Simulation summary

When rhombohedral LiTaO₃ (space group R3c, rhombohedral) (LiNbO₃-type, (0001)[11̄00] shear, other stress components relaxed) is calculated with RPBE (remark: not checked against measurements), the critical engineering shear strain at the stress peak is 10.5 %.

We ran LAK on r²SCAN geometries on an In atom (bonded to 5 O at 2.08 to 2.22 Å) in amorphous oxide with a metal composition of In:Ga:Zn = 2:1:2 (pristine, quenched model 1) (remark: such values missed their lab check, which had only other elements; a learned potential made the glass) and found that its QCC C_Q for In-115 is 348 MHz.

When the reaction PF₃* → PF₂* + F* on Ru/Si-terminated CsCl-type RuSi(110) is calculated with harmonic transition-state theory on r²SCAN+rVV10//rev-vdW-DF2 (remark: the same calculation in rev-vdW-DF2 missed its lab check on barriers), the log10(k1/s⁻¹), forward step, T = 200 °C is -1.5, the log10(k1/s⁻¹), forward step, T = 300 °C is 1.0, the log10(k1/s⁻¹), forward step, T = 400 °C is 2.7, the log10 of the reverse rate coefficient in s⁻¹ per surface site at 300 °C, for unit coverages of the reacting species is 2.2 and the base-10 logarithm of the reactive sticking coefficient at 300 °C is -0.2.

We ran LAK ΔSCF on r²SCAN geometries on an O atom (neighbours Zn at 1.94 Å (which has 4 O), Zn at 1.98 Å (4 O), Zn at 1.99 Å (5 O), Zn at 2.15 Å (4 O); 3.55 Å from the defect) at an O vacancy (charge 0; the missing O was bonded to 4 Zn; nearest metals Zn at 1.5 Å, Zn at 1.9 Å, Zn at 2.2 Å, Zn at 2.3 Å and Zn at 3.3 Å) in amorphous indium zinc oxide with an atomic In:Zn ratio of 1:3 (remark: not checked against measurements; a learned potential made the glass; includes a lasting rearrangement of the glass) and found that its O 1s binding energy relative to the average for oxygen in the defect-free film is -0.20 eV.

We ran r2SCAN on Pd at the coincidence interface of Cu(111) with Ta-terminated WC-type TaN(0001) (one solute atom per 0.66 nm², matched at 4:3 surface cells, rotated by 30°, TaN strained by -0.6% and -0.6%) (remark: this method missed its lab check; an idealized interface, with no sites tried inside the TaN; the host has moments that may be an artifact; the conductor would break within itself first) and found that its change in Griffith work of interfacial separation per solute atom (Rice-Wang, negative if embrittling), solute on the TaN fracture surface is -0.55 eV and its change in work of separation per unit area, solute on the TaN fracture surface is -0.13 J/m^2.

We ran ωB97M-V//ωB97X-D3(BJ) on the gas-phase ion-pair formation e⁻ + Rh(acac)(CO) → Rh(CO)⁺ + acac⁻ + e⁻ (acac: acetylacetonato) (remark: not checked against measurements) and found that its thermochemical threshold Eth(0 K) is 8.29 eV.

We ran RPBE on a regular As-As bond near the Al₂O₃/As-terminated In₀.₅Ga₀.₅As(001) interface (1.2 Å into the In0.5Ga0.5As from interface 2, the lower As-terminated (001) face of In0.5Ga0.5As against Al2O3, total charge 0, reaction: As-As + H2O → As-OH + H-As) (remark: one path at one site in one model; an end point may not be fully relaxed; a doubtful saddle; no saddle lies above both ends; more than one step, with one saddle converged; not checked against measurements) and found that its apparent reaction barrier measured from the isolated neutral site and gaseous H₂O is 1.14 eV.

We ran HSE06-D3(BJ)//r²SCAN+rVV10 on the reaction [CH3O3S]* + Ru(EtCp)2 → EtCp* + [CH3O3S]Ru(EtCp) (Ru(EtCp)2 = bis(ethylcyclopentadienyl)ruthenium) at a full inhibitor layer of methanesulfonic acid (bound by MeSO3H + OH* → CH3SO3* + H2O; 0.7 per nm²) on methyl-functionalized amorphous SiO₂ (model of SiOCH) with 2.8 Si-CH₃/nm² and 1.4 OH/nm² (simulation cell cross-section 1.45 nm²) (remark: not checked against measurements; one patch of a glass that a learned potential made; the slab may have a lower form) and found that its ΔE, separated reactants → adsorbed products is 2.11 eV and its ΔEr for non-interacting reactants going to non-interacting products is 2.55 eV.

We ran PBEsol on wurtzite GaN with 18.8% Be on the cation sublattice compensated by V_N on 6.25% of N sites (zero pressure, one Ga₃₉Be₉N₄₅ SQS) (remark: the same calculation in r2SCAN+rVV10 missed its lab check) and found that its ion-clamped dielectric constant perpendicular to c is 5.72 and its out-of-plane optical dielectric constant (parallel to c) is 5.88.

We ran ωB97M-V//r²SCAN+rVV10 on SiH3(NMe2) adsorbed on hydroxylated bixbyite In2O3(111), with 3.4 bridging OH per nm² (molecularly adsorbed at 0.56 per nm²) (remark: not checked against measurements; a bond of the surface opens) and found that its adsorption energy E_ads (negative = exothermic) is -1.45 eV.

When the gas-phase dissociative electron attachment e⁻ + FeF(CO)4 → FeF(CO)3⁻ + CO is calculated with PBE0-D3(BJ)//ωB97X-D3(BJ) (remark: not checked against measurements; the double hybrid and the other functionals disagree), the thermochemical threshold Eth(0 K) is -1.67 eV.

We ran HSE06 on a P-site vacancy in InP (charge 0, spin 1/2, about D2d symmetry, nucleus: P with 4 In at 2.55 to 2.57 Å, 2.57 Å from the atom with the most spin, mean of 8 alike) (remark: this charge is never the stable one; a mean over unlike nuclei or directions; the isotropic part lacks core polarization) and found that its ³¹P principal hyperfine coupling constant (smallest in magnitude) is 69.9 MHz, its median-magnitude eigenvalue of A(³¹P) is 71.1 MHz and its largest-magnitude principal value of the ³¹P hyperfine tensor is 108 MHz.

When vacancy-mediated Ag diffusion on the Rh sublattice in Rh (path: the lowest for long-range travel) is calculated with RPBE (remark: the same calculation in PBEsol missed its lab check), the lowest principal value of the migration dipole tensor, P_saddle − ⟨P_ground⟩ with the ground state averaged over its orientations (positive when it dilates the lattice) is -1.4 eV, the intermediate principal component of the activation elastic dipole, saddle point minus orientation-averaged ground state (positive if it expands the crystal) is 2.5 eV and the maximum eigenvalue of the elastic dipole difference P_saddle − ⟨Pgs⟩, with ⟨ ⟩ the average over orientations (positive = expansive) is 12.5 eV.

When a Si-on-Hf substitution in monoclinic HfO₂ (q = -1, point group C1) is calculated with PBEsol at r²SCAN's lattice, the ⟨d(Si–O)⟩ over 3 O neighbors of the defect Si is 1.703 Å.

When oxygen interstitial (O_i) in amorphous InGaZnO₄ (charge -2, as an oxide ion, with O bonded to Ga at 1.83 Å, Zn at 1.97 Å, In at 2.15 Å) is calculated with r2SCAN (remark: a learned potential made the glass), the harmonic wavenumber of the highest localised defect vibration (host immobilised) is 640 cm-1 and the Bader charge q_Bader of that O is -1.29 e.

When the dissociation step *CHCN → *CH + *CN on the (110) facet of W is calculated with harmonic transition-state theory on r²SCAN+rVV10//rev-vdW-DF2 (remark: the same calculation in rev-vdW-DF2 missed its lab check on barriers), the log10(k1/s⁻¹), forward step, T = 200 °C is 9.7, the log10(k1/s⁻¹), forward step, T = 300 °C is 10.3, the log10(k1/s⁻¹), forward step, T = 400 °C is 10.8 and the log10 of the reverse rate coefficient in s⁻¹ per surface site at 300 °C, for unit coverages of the reacting species is -3.0.